DFT results

compound, system, theory, remark, thermochemical threshold energy at 0 K [eV]
"dissociative (e,2e) reaction of gas-phase CdCl₂ leading to neutral CdCl and the Cl⁺ ion", -, ωB97M-V//ωB97X-D3(BJ), not checked against measurements, 16.95
gas-phase ion-pair formation e⁻ + Me2SO → CH3S(O)CH2⁺ (rearranged) + H⁻ + e⁻, parent molecule: dimethyl sulfoxide, r²SCAN-D4//ωB97X-D3(BJ), not checked against measurements, 10.85
gas-phase ion-pair formation e⁻ + HfEtCl → HfCl⁺ + C2H5⁻ + e⁻, -, PBE0-D3(BJ)//ωB97X-D3(BJ), not checked against measurements; the spin-orbit correction may lower a closed shell slightly too much, 10.16
gas-phase dissociative electron attachment e⁻ + Mo(NtBu)2(NMe2) → Mo(NtBu)(NMe2) + NtBu⁻, -, PBE0-D3(BJ)//ωB97X-D3(BJ), not checked against measurements, 4.43
Cl⁻ + SiI₂⁺ ion-pair channel of gas-phase SiClI₂ under electron impact, -, B2GP-PLYP-D3(BJ)//ωB97X-D3(BJ), not checked against measurements, 8.03
Cl atom elimination from IrCl₃(OH) upon gas-phase electron capture to leave the IrCl₂(OH)⁻ anion, -, CCSD(T)//ωB97X-D3(BJ), not checked against measurements, -0.69
the gas-phase dissociative ionization e⁻ + MoO2(NH2)2 → MoO2(NH2)⁺ + NH2 + 2 e⁻, -, PBE0-D3(BJ)//ωB97X-D3(BJ), not checked against measurements, 12.26
the gas-phase ion-pair formation e⁻ + AlCl(NH2)2 → Al(NH2)2⁺ + Cl⁻ + e⁻, -, PBE0-D3(BJ)//ωB97X-D3(BJ), not checked against measurements, 8.31
gas-phase dissociative electron attachment e⁻ + MoCl3(OtBu) → MoCl3 + OtBu⁻, -, ωB97M-V//ωB97X-D3(BJ), not checked against measurements, 1.64
gas-phase DEA pathway from V(NH₂)₃ to the fragment anion NH₂⁻ and its neutral counterpart V(NH₂)₂, -, B2GP-PLYP-D3(BJ)//ωB97X-D3(BJ), not checked against measurements, 2.77
gas-phase dissociative ionization e⁻ + AuMe(C2H4) → AuMe + C2H4⁺ + 2 e⁻, -, r²SCAN-D4//ωB97X-D3(BJ), not checked against measurements, 11.47
TiCl₃⁺ + NSi₂H₆ + 2e⁻ channel in electron ionization of gas-phase TiCl₃(NSi₂H₆), -, PBE0-D3(BJ)//ωB97X-D3(BJ), not checked against measurements, 12.64
the gas-phase dissociative ionization e⁻ + i-C3F7 → C3F6 + F⁺ + 2 e⁻, parent molecule: heptafluoroisopropyl radical, B2GP-PLYP-D3(BJ)//ωB97X-D3(BJ), not checked against measurements, 20.15
gas-phase dissociative electron attachment e⁻ + 4-NCC6H4NH2 → C6H6N (SMILES Nc1cc[c]cc1) + CN⁻, parent molecule: 4-aminobenzonitrile, CCSD(T)//ωB97X-D3(BJ), not checked against measurements, 2.00
gas-phase reaction e + Rh(C₂H₄)(CO) → C₂H₄⁺ + Rh(CO) + 2e, -, ωB97M-V//ωB97X-D3(BJ), "not checked against measurements; unsure, as CCSD(T) disagrees", 11.45
gas-phase dissociative ionization e⁻ + Bi(NMe2) → Bi + NMe2⁺ + 2 e⁻, -, CCSD(T)//ωB97X-D3(BJ), "not checked against measurements; a ground state's spin is unsure; the ion is taken intact, though it has a lower isomer", 10.40